DFT results

Compound; Symmetry; Case; Method; Remark; Result
I10RuY6(011); P-1; I termination above I, I, Y, Y and Y; r2SCAN+rVV10; -; outward relaxation of surface I atoms relative to the slab center 0.03 Å
Nb2S9; P-1; substitutional nitrogen impurity at the sulfur site, site 2i at 0.01 0.58 0.79, in the growth that favours it most; r2SCAN+rVV10 with HSE06 band edges; -; "defect formation energy at the valence band maximum (q = 0) 2.96 eV; defect formation energy at the valence band maximum (q = -1) 3.43 eV"
Ca2NiZn; P21/m; (001) surface, ending in Ca over Zn; r²SCAN; -; mean tensile surface stress (τ11 + τ22)/2 1.1 N/m
bcc Nb; -; diffusion of the Ga_Nb-V_Nb complex; r²SCAN; -; "migration barrier in all three dimensions 0.77 eV; energy at the top of the highest solute-atom jump 0.77 eV; diffusional activation energy 3.20 eV; vacancy formation energy 2.82 eV; Eb (solute–vacancy, positive = attractive) 0.39 eV"
zinc-blende BN; -; diffusion of the La_B-V_B complex, triply negative; r²SCAN; -; migration barrier in all three dimensions 5.03 eV
Ag2GeS2Te; Imm2; substitutional fluorine impurity at the tellurium site; r2SCAN+rVV10 with HSE06 band edges; -; "(+1/0) defect level above the top of the valence band 0.39 eV; (+1/0) defect level below the bottom of the conduction band 0.59 eV; (0/-1) defect level above the top of the valence band 0.61 eV; (0/-1) defect level below the bottom of the conduction band 0.37 eV"
α-quartz GeO2; -; substitutional fluorine impurity at the oxygen site next to an oxygen vacancy; r²SCAN; F_O–v_O(+3) may not be converged; binding energy for (F_O–V_O)^{+3} formed from F_O^{+1} + V_O^{+2} (positive means attraction) -0.40 eV
HfO4Si; I41/amd; substitutional aluminum impurity at the silicon site next to an oxygen vacancy; HSE06; some electrons of v_O(-3) may be the host's own; binding energy for Fermi energy at the conduction band edge (positive means attraction) -1.92 eV
beta-N4Si3; P63/m; substitutional boron impurity at the silicon site next to a nitrogen vacancy; r²SCAN; -; "binding energy for (B_Si–V_N)^{+2} formed from B_Si^{-1} + V_N^{+3} (positive means attraction) 4.03 eV; binding energy for (B_Si–V_N)^{0} formed from B_Si^{-1} + V_N^{+1} (positive means attraction) 2.80 eV"
CoF6Mo(01-12); R-3; half a plane of F termination above 2 F and CoMo, from the bulk band edges; HSE06; -; E_vac − E_CBM 5.69 eV
monoclinic HfO2; -; interstitial palladium; DD-RSH-CAM; -; "zero-phonon energy for hole capture at a centre of charge +1 3.53 eV; reorganization energy for hole capture by the q = +1 defect 1.50 eV; ⟨ħω⟩ (h⁺ capture, initial q = +1) 60 meV; S (Huang–Rhys, lower bound) for h⁺ capture at q = +1 24.8; classical barrier ΔEb for non-radiative hole capture in the +1 charge state 0.69 eV; vertical emission energy for radiative hole capture by the +1 state 2.03 eV"
ThNi2Si2; I4/mmm; (101) surface, ending in Si over Ni; r²SCAN; -; mean tensile surface stress (τ11 + τ22)/2 2.1 N/m